First-principles data

When the reaction Ni(EtCp)2* → Ni(cyclo[C(CHCH3)CHCHCHCH])(EtCp)* + H* on Ni/Si-terminated NiSi(111) is calculated with rev-vdW-DF2 (remark: this method missed its lab check), the activation barrier from the adsorbed reactant is 0.95 eV and the energy of the transition state relative to the gas-phase reactant is -1.20 eV.
When the reaction CH3C(C)C(CH)CH2* → CH3C(C)C(C)CH2* + H* on Ru(10-15) is calculated with rev-vdW-DF2 (remark: this method missed its lab check), the activation barrier from the adsorbed reactant is 0.01 eV.
When CF4(a) → CF3(a) + F(a) on the Rh(211) facet is calculated with r²SCAN+rVV10//rev-vdW-DF2 (remark: the same calculation in rev-vdW-DF2 missed its lab check; the energy of spin polarization is rev-vdW-DF2's; may be too high, as its change with spin is borrowed; the slab's lower magnetic state isn't used), the activation barrier from the adsorbed reactant is 1.83 eV and the energy of the transition state relative to the gas-phase reactant is 1.55 eV.
We ran RPBE//rev-vdW-DF2 on scission of chemisorbed CH2 into adsorbed CH and adsorbed H on CsCl-type RuSi(110) with Ru/Si termination and found that its activation barrier from the adsorbed reactant is 0.28 eV.
When SiH(CH3)3* dissociation into SiH(CH3)2* and CH3* on Ir(111) is calculated with r²SCAN+rVV10//rev-vdW-DF2 (remark: the same calculation in rev-vdW-DF2 missed its lab check; it probably has a faster way to split), the activation barrier from the adsorbed reactant is 1.01 eV and the energy of the transition state relative to the gas-phase reactant is 0.45 eV.
We ran rev-vdW-DF2 on the reaction Al(N(CH3)2)(CH3)* → Al(N(CH3)2)* + CH3* on Al/Sc-terminated Al3Sc(111) (remark: this method missed its lab check) and found that its activation barrier from the adsorbed reactant is 1.34 eV.
When the reaction HCN* → CH* + N* on Si-terminated hexagonal MoSi2(10-11) is calculated with rev-vdW-DF2 (remark: this method missed its lab check; a much lower path may exist), the activation barrier from the adsorbed reactant is 1.73 eV and the energy of the transition state relative to the gas-phase reactant is -0.36 eV.
When the surface reaction cyclo[CCHCHCHCH](a) → CHCHCHCHC(a) on the W(110) facet is calculated with RPBE//rev-vdW-DF2, the activation barrier from the adsorbed reactant is 0.42 eV.
When the reaction SiH2OC(CH3)(CHC(CH3)(O))* → SiHOC(CH3)(CHC(CH3)(O))* + H* on Cu(111) is calculated with optB88-vdW//rev-vdW-DF2 (remark: the same calculation in rev-vdW-DF2 missed its lab check), the activation barrier from the adsorbed reactant is 0.39 eV.
When C2H2(a) → 2 CH(a) over Mo(111) is calculated with RPBE//rev-vdW-DF2 (remark: the saddle has no imaginary mode on a rigid slab), the activation barrier from the adsorbed reactant is 0.88 eV and the energy of the transition state relative to the gas-phase reactant is -1.71 eV.
We ran RPBE//rev-vdW-DF2 on the reaction AlCpI2* → AlI2* + (Cp)* on Al/Ni-terminated NiAl(110) and found that its activation barrier from the adsorbed reactant is 0.54 eV and its energy of the transition state relative to the gas-phase reactant is 0.21 eV.
When the reaction TiCp(NH)Cl* → TiCp(NH)* + Cl* on N/Ti-terminated TiN(100) is calculated with rev-vdW-DF2 (remark: this method missed its lab check), the activation barrier from the adsorbed reactant is 1.09 eV.
When the reaction Al(CH3CH(CH2)CH3)2(Me-amd)* → Al(CH3CH(CH2)CH3)2* + Me-amd* on Al-terminated θ-CuAl2(001) (Me-amd: N,N'-dimethylacetamidinate) is calculated with r²SCAN+rVV10//rev-vdW-DF2 (remark: the same calculation in rev-vdW-DF2 missed its lab check; the path may rise further; only an estimate, as no saddle converged), the activation barrier from the adsorbed reactant is 1.06 eV and the energy of the transition state relative to the gas-phase reactant is -1.05 eV.
When the dissociation of adsorbed SiH3CH3 into adsorbed CH3 and SiH3 on Si-terminated C49 TiSi2(021) (lattice parameters a < c < b) is calculated with RPBE//rev-vdW-DF2 (remark: the reactant is unbound in this method, so this means little), the activation barrier from the adsorbed reactant is 1.64 eV.
We ran RPBE//rev-vdW-DF2 on the reaction Mo(NH2)Cp2* → MoCp2* + NH2* on Mo/N-terminated β-Mo2N(001) and found that its activation barrier from the adsorbed reactant is 0.54 eV.
We ran optB88-vdW//rev-vdW-DF2 on the surface reaction CH3Cl(a) → CH3(a) + Cl(a) on the Si termination of TiSi(210) (unit cell axes b < c < a) (remark: the same calculation in rev-vdW-DF2 missed its lab check) and found that its activation barrier from the adsorbed reactant is 0.93 eV and its energy of the transition state relative to the gas-phase reactant is 0.16 eV.
We ran rev-vdW-DF2 on the CH3NCC(CH2)O* → CH3NC* + CH2CO* step on the Ni-terminated (100) facet of δ-Ni2Si, indexed with b < a < c (remark: this method missed its lab check) and found that its activation barrier from the adsorbed reactant is 1.02 eV.
When the formation of Al(CH3CH(CH3)O)Cl* and Cl* from Al(CH3CH(CH3)O)Cl2* on the Al-terminated (110) facet of γ-phase TiAl is calculated with RPBE//rev-vdW-DF2, the activation barrier from the adsorbed reactant is 0.28 eV and the energy of the transition state relative to the gas-phase reactant is -1.20 eV.
We ran r²SCAN+rVV10//rev-vdW-DF2 on the surface step SiCl2OC(CH3)(CHC(CH3)(O))* → SiClOC(CH3)(CHC(CH3)(O))* + Cl* on the Si-terminated CoSi2(111) surface (remark: the same calculation in rev-vdW-DF2 missed its lab check) and found that its activation barrier from the adsorbed reactant is 0.26 eV.
When the reaction Ta(HN(CH3)2)(N(CH3)2)(NH2)* → Ta(N(CH3)2)(NH2)* + HN(CH3)2* on N-terminated ε-TaN(10-11) is calculated with optB88-vdW//rev-vdW-DF2 (remark: the same calculation in rev-vdW-DF2 missed its lab check), the activation barrier from the adsorbed reactant is 0.83 eV.
When the reaction Al(N(CH3)2)2(EtCp)* → Al(N(CH3)2)(EtCp)* + N(CH3)2* on Al/Ir-terminated IrAl(110) is calculated with r²SCAN+rVV10//rev-vdW-DF2 (remark: the same calculation in rev-vdW-DF2 missed its lab check), the activation barrier from the adsorbed reactant is 1.15 eV and the energy of the transition state relative to the gas-phase reactant is -3.04 eV.